Calculated properties

r²SCAN run on hexagonal CaCu4Pt in P-6m2, no. 187 finished: E_f = -0.3 eV atom⁻¹